Simulation summary

t-ZrO2:Ba (P42/nmc) with 3.12% Ba on the cation sublattice and 1.56% charge-compensating V_O on the O sublattice, σ = 0, single SQS configuration, Zr31BaO63 by r2SCAN+rVV10 -> average Bader charge of Ba 1.53 e, average Bader charge of Zr 2.69 e, average Bader charge of O -1.35 e
a-InGaZnO4, Ga atom (bonded to 4 O; 3.39 Å from the defect) at an O vacancy holding one H (charge -1; as H on metal; the missing O was bonded to 2 In and 2 Zn; nearest metals Zn at 1.6 Å, Zn at 2.2 Å, In at 2.3 Å, In at 2.6 Å and Zn at 3.1 Å) by r²SCAN (remark: not checked against measurements; a learned potential made the glass; it may ionize in a larger cell; metals trap two of the electrons, and in HSE06 such forms are almost never as stable as charge +1; includes a lasting rearrangement of the glass; without the cell's charged background, about 0.2 eV higher per unit of positive charge; with the core hole its sign may differ) -> initial-state ΔBE(Ga 1s) vs. the Ga mean in the defect-free film 0.07 eV, initial-state Ga 1s core-level binding energy shift relative to the same atom in the defect-free structure 0.14 eV
dehydrated amorphous SiO2 with strained, exposed Si sites and 1.4 free OH/nm², C atom (in C6H10; bonded to 2 C, and to O of the surface) of reacted 3-hexyne (inserted into a surface Si-O bond), adsorbed at a surface density of 0.69 × 10¹⁴ per cm² by r2SCAN ΔSCF on r2SCAN+rVV10 geometries (remark: its lab check passed, but had no case like this; one small patch, and a learned potential made the glass; the surface is metastable, as it has a lower form; other products may be lower) -> BE(C 1s) relative to E_vac of the surface prior to adsorption (single-line experimental calibration) 291.92 eV
transformation of H2O2 plus SiF3(SiH2OH) into H2O plus SiF3(OSiH2OH) under aqueous conditions, solutes in molecular (undissociated) form, 1 M in pure water, implicit solvation only by DLPNO-CCSD(T)/CBS//B3LYP-D4 plus ωB97M-V/SMD solvation (remark: checked against only a few measurements) -> ΔG_rxn at 25 °C -585.9 kJ mol⁻¹
a-In–Ga–Zn–O with cation ratio In:Ga:Zn = 3:1:2, O atom (bonded to 3 In and 1 Zn at 1.88 to 2.28 Å), no defects, quench #6 by HSE06 on r2SCAN geometries (remark: such values missed their lab check; a learned potential made the glass) -> ¹⁷O quadrupolar coupling constant C_Q -3.06 MHz
amorphous organosilicate dielectric (SiCOH) containing one -CH3 group per silicon atom (simulated as Si22C22O33H66), one NH3 molecule, guest in the most stable position of one cell, its centre 1.94 Å from the nearest atom of the empty glass, nearest guest–host pair H–H at 2.29 Å by PBE0-D3(BJ) on r2SCAN+rVV10 geometries (remark: not checked against measurements; the glass is a bond-switching model) -> solution energy E_sol (gas-phase reference, negative = bound) -0.35 eV
thermal atomic layer deposition of Rh on the (111) face of rhodium from (η5-cyclopentadienyl)bis(η2-ethene)rhodium and then HCHO, doses: 10 Pa for 2 s then 100 Pa for 10 s, with 5 s purges by a mean-field microkinetic model on r2SCAN+rVV10//rev-vdW-DF2 (worse than guessing on published processes) (remark: this model missed its lab check; the model has no sink for the precursor's carbon, so any that stays limits growth; the slab's lower magnetic state isn't used; no growth of Rh, with solid C favoured; that may be false, as this functional puts deposition too far uphill) -> net per-cycle Rh growth at 100 °C 0.00 atoms/nm², net per-cycle Rh growth at 300 °C 0.00 atoms/nm², net per-cycle Rh growth at 400 °C 0.0058 atoms/nm²
isolated slab with 4 metal-atom layers built from bulk ferroelectric Pca21 HfO2 in the (011) orientation, P along c, 1 F⁻ adsorbed on the P+ surface and 1 F substituting for O on the P− surface per 37 Å² by HSE06 on r2SCAN+rVV10 geometries (remark: not checked against measurements) -> surface energy σ (mean of both faces, relative to the crystal and free HF and H2O at 0 K) 0.81 J/m2, relative energy ΔE with the bulk m-phase (P21/c) and isolated HF and H2O at 0 K as reference states 542.1 meV per cation, total energy of the corresponding bulk phase relative to the bulk m-phase (P21/c) 72.4 meV per cation, surface charge-pair formation energy E_f with respect to the clean film (per pair, HF in, H2O out, favorable if negative) -4.180 eV, vacuum level difference between the polar faces (positive minus negative) 2.00 eV, ionisation potential shift relative to the clean slab (measured from the bulk valence band maximum, averaged over the two faces) 1.11 eV
the gas-phase dissociative electron attachment e⁻ + TiOF2 → TiF2 + O⁻ by r2SCAN-D4//ωB97X-D3(BJ) (remark: not checked against measurements) -> thermochemical threshold at 0 K 5.47 eV
TiC (titanium monocarbide) (space group Fm-3m, cubic), hydrogen in an interstitial position, energetically preferred site, H with 1 neighboring C by r²SCAN -> shortest H-C interatomic distance 1.14 Å, distance from H to the nearest ideal C lattice site 1.09 Å
chlorine-modified silicon (100) (starting surface: clean, p(2×2) asymmetric dimers, amount added: 1.7 atoms/nm²), recoil ejection of SiCl from the surface, individual trajectory after a 9.227 eV surface-normal kick toward the vacuum on SiCl as a whole, linked to the slab by 3 Si–Si bonds, its Si located 1.93 Å below the uppermost atom, 1.18 nm² cell at 0 K by r2SCAN molecular dynamics -> magnetization integrated over the atomic spheres of the SiCl at 9.84 fs 0.00 μB, magnetization integrated over the atomic spheres of the SiCl at 20.49 fs 0.00 μB, magnetization integrated over the atomic spheres of the SiCl at 34.32 fs 0.00 μB, magnetization integrated over the atomic spheres of the SiCl at 50.8 fs 0.00 μB, magnetization integrated over the atomic spheres of the SiCl at 68.78 fs 0.01 μB, magnetization integrated over the atomic spheres of the SiCl at 90.39 fs 0.07 μB
reaction Mo(PhEt)* → Mo(cyclo[C(CHCH3)CHCHCHCHCH])* + H* on Mo(321), PhEt: ethylbenzene by rev-vdW-DF2 (remark: this method puts whole depositions too far uphill) -> energy change of the surface reaction, each species adsorbed on its own -0.58 eV